DFT results

[r2SCAN on r2SCAN+rVV10 geometries] V_O at the 180° domain wall parallel to (010) in the polar orthorhombic Pca2₁ phase of HfO2, wall without tetragonal-mode reversal or polar-layer shift, moving with O kept inside its metal tetrahedron, one q = +2 defect per 106 Å² of wall, located at (0.25, 0.75, 0.25) in the non-polar parent cell, 3-fold O site (remark: not checked against measurements; a lower form on the path isn't counted; uncorrected for its images' field, which can attract the wall): E_b (wall step through the defect, easier direction) = 0.057 eV, barrier to the wall stepping through the defect in the less favourable direction = 0.059 eV, largest overall uphill energy for the domain wall to get past the defect, easier of the two directions = 0.885 eV, highest overall energy barrier for domain-wall motion past the defect in the harder direction = 0.898 eV